{"formula": "hafnium oxide (HfO2)", "sg": "Pca21", "case": "pair made of a substitutional zirconium impurity at the hafnium site and the oxygen self-interstitial (Zr_Hf–O_i), charge +1, spin 1/2, about C1 symmetry, nucleus: O with 1 O at 1.31 Å, 1 Hf at 2.14 Å and 1 Zr at 2.20 Å, part of the defect and with the most spin", "xc": "PBEsol on HSE06 geometries", "remark": "this charge is never the stable one; the electron may be partly the host's own", "¹⁷O hyperfine coupling (Axx + Ayy + Azz)/3 [MHz]": -18.4, "anisotropic ¹⁷O hyperfine coupling constant b (A∥ = a + 2b) [MHz]": -69.6, "net unpaired spin inside the atomic Voronoi polyhedron [electrons]": 0.393}